First-principles data

compound & functional & remark & result \\
\hline
In0.625Ga0.375As–In0.9375Al0.0625P heterointerface, (001) orientation, at the in-plane lattice constant of InP & HSE06 + SOC & - & conduction band offset ΔEc (positive if lower in In0.625Ga0.375As) 0.460 eV; valence band offset ΔEv (positive if lower in In0.9375Al0.0625P) 0.487 eV; calculated energy gap of In0.625Ga0.375As 0.536 eV; calculated energy gap of In0.9375Al0.0625P 1.483 eV \\
Zn0.375Cd0.625Se–MgSe heterointerface, (001) orientation, at the in-plane lattice constant of Zn0.375Cd0.625Se & HSE06 + SOC & - & conduction band offset ΔEc (positive if lower in Zn0.375Cd0.625Se) 1.052 eV; valence band offset ΔEv (positive if lower in MgSe) 0.837 eV; calculated energy gap of Zn0.375Cd0.625Se 1.630 eV; calculated energy gap of MgSe 3.518 eV \\
LaScO3/BaHf0.75Ge0.25O3 on BaHf0.75Ge0.25O3(001) & a dielectric-dependent hybrid + SOC & this method failed a lab check: barrier for electrons & conduction band offset ΔEc (positive if lower in LaScO3) -0.545 eV \\
β-Al1.25Ga0.75O3–β-Al0.5In0.25Ga1.25O3 heterointerface, (010) orientation, at the in-plane lattice constant of β-Ga2O3 & a dielectric-dependent hybrid + SOC & - & conduction band offset ΔEc (positive if lower in β-Al1.25Ga0.75O3) -1.043 eV; calculated energy gap of β-Al1.25Ga0.75O3 6.367 eV; calculated energy gap of β-Al0.5In0.25Ga1.25O3 5.172 eV \\
GaAs0.5625P0.4375/AlP on GaP(001) & HSE06 + SOC & - & conduction band offset ΔEc (positive if lower in GaAs0.5625P0.4375) -0.604 eV; valence band offset ΔEv (positive if lower in AlP) 1.044 eV; calculated energy gap of GaAs0.5625P0.4375 1.764 eV; calculated energy gap of AlP 2.204 eV \\
AlSb/In0.0625Ga0.9375Sb on GaSb(110) & HSE06 + SOC & - & conduction band offset ΔEc (positive if lower in AlSb) -0.470 eV; valence band offset ΔEv (positive if lower in In0.0625Ga0.9375Sb) -0.453 eV; calculated energy gap of AlSb 1.433 eV; calculated energy gap of In0.0625Ga0.9375Sb 0.510 eV \\
GaAs0.3125P0.6875–In0.375Al0.625As0.4375P0.5625 heterointerface, (001) orientation, at the in-plane lattice constant of GaAs & HSE06 + SOC & - & conduction band offset ΔEc (positive if lower in GaAs0.3125P0.6875) -0.007 eV; valence band offset ΔEv (positive if lower in In0.375Al0.625As0.4375P0.5625) 0.350 eV; calculated energy gap of GaAs0.3125P0.6875 1.656 eV; calculated energy gap of In0.375Al0.625As0.4375P0.5625 1.999 eV \\
ZnSe–Hg0.0625Zn0.9375S0.5625Te0.4375 heterointerface, (001) orientation, at the in-plane lattice constant of GaAs & HSE06 + SOC & - & conduction band offset ΔEc (positive if lower in ZnSe) 0.081 eV; valence band offset ΔEv (positive if lower in Hg0.0625Zn0.9375S0.5625Te0.4375) -0.542 eV; calculated energy gap of ZnSe 2.318 eV; calculated energy gap of Hg0.0625Zn0.9375S0.5625Te0.4375 1.857 eV \\